Simulation summary

* Cs2NbBr5Cl (space group I4mm, tetragonal): r2SCAN+rVV10 hole effective mass in the ab plane 17 mₑ, effective hole mass along the crystallographic c axis 25 mₑ
* CsAgF3 (space group I4/mcm, tetragonal): r²SCAN hole effective mass in the ab plane 0.84 mₑ
* KCuCl2F (space group I4/mcm, tetragonal): r²SCAN hole effective mass in the ab plane 0.76 mₑ, effective hole mass along the crystallographic c axis 6.7 mₑ
* SrCa2Po3 (space group Immm, orthorhombic): r2SCAN+rVV10 hole effective mass along b 0.51 mₑ, mh* along a 0.58 mₑ, effective hole mass along the crystallographic c axis 0.58 mₑ
* RbNa2SbS4 (space group I-42m, tetragonal): r2SCAN+rVV10 hole effective mass in the ab plane 2.7 mₑ, effective hole mass along the crystallographic c axis 2.2 mₑ
* Rb2WF6 (space group P-3m1): r2SCAN+U hole effective mass in the ab plane 13 mₑ, effective hole mass along the crystallographic c axis 26 mₑ
* FeBeSi (space group I4mm, tetragonal): r²SCAN hole effective mass in the ab plane 0.59 mₑ, effective hole mass along the crystallographic c axis 0.27 mₑ
* Ba2Nb3WO12 (space group R-3m, rhombohedral): r2SCAN+U hole effective mass in the ab plane 13 mₑ, effective hole mass along the crystallographic c axis 25 mₑ